DFT results

Formula & Symmetry & System & Functional & Result \\
\hline
Co₃Y₂Ge₅ & Ibam, No. 72 & - & r2SCAN meta-GGA & net moment 0.09 μB/atom \\
Bi₈Cu₃La₄ & P4̄m2, No. 115 & - & r²SCAN, from the optical spectrum & plasma energy of the free electrons 4.22 eV \\
WNb₃(210) surface & Fm3̄m, No. 225 & - & r2SCAN meta-GGA & surface energy 2.75 J/m2 \\
Sr₆YAlB₆O₁₈ & R3̄, No. 148 & - & Boltzmann equation in r²SCAN & share of the lattice thermal conductivity that is tunnelling between modes at 300 K by the Boltzmann equation in r2SCAN 16.10 %; ratio of the best direction's lattice thermal conductivity to the worst's at 300 K by the Boltzmann equation in r2SCAN 1.12; lattice thermal conductivity in r2SCAN at 300 K in the worst direction 2.30 W/(m K); mean width of the phonons, as a share of their frequency, at 300 K by the Boltzmann equation in r2SCAN 2.30 %; mean lattice thermal conductivity at 300 K by the Boltzmann equation in r2SCAN 2.39 W/(m K) \\
AlCdSbTe(101̄4) surface & R3m, No. 160 & - & r²SCAN+rVV10 & surface energy 0.69 J/m2 \\
ZnIr₂Li₆ & R3̄m, No. 166 & - & r2SCAN meta-GGA & bulk modulus 66 GPa \\
SnLa₂O₂ & I4/mmm, No. 139 & - & r²SCAN+rVV10 & least plasma energy over polarisations 0.66 eV; ratio of the second-greatest to the greatest of the three principal plasma energies 1; share of sunlight that a flat surface absorbs 51 %; transmittance of daylight through a film 10 nm thick 90 %; plasmonic quality −ε1/ε2 at 633 nm 0.00; reflectance at 633 nm 40 % \\
ZrPbO₄ & P2/c, No. 13 & temperature: 300, grain: 20 & Boltzmann equation in r²SCAN & mean lattice thermal conductivity at 300 K by the Boltzmann equation in r2SCAN 8.94 W/(m K); lattice thermal conductivity in its worst direction at 300 K by the Boltzmann equation in r2SCAN 6.99 W/(m K); ratio of the best direction's lattice thermal conductivity to the worst's at 300 K by the Boltzmann equation in r2SCAN 1.50; mean width of the phonons, as a share of their frequency, at 300 K by the Boltzmann equation in r2SCAN 1.75 %; share of the lattice thermal conductivity that is tunnelling between modes at 300 K by the Boltzmann equation in r2SCAN 4.06 %; mean lattice thermal conductivity in r2SCAN at 300 K in grains of 20 nm 3.6 W/(m K) \\
FeSrN₂ & P1̄, No. 2 & - & HSE06 hybrid DFT & calculated least direct gap 1.09 eV \\
ScGe₂(150) surface & Cmcm, No. 63 & - & r2SCAN meta-GGA & work function 4.30 eV \\
Pt₂ScSi & Pnma, No. 62 & - & r2SCAN meta-GGA & net moment 0.00 μB/atom \\
PtNi₄La & Cmmm, No. 65 & - & r2SCAN meta-GGA & density 10.58 g/cm³; energy above competing phases -22 meV/atom; cohesive energy 5.15 eV/atom; states at Fermi level 0.68 per eV per atom \\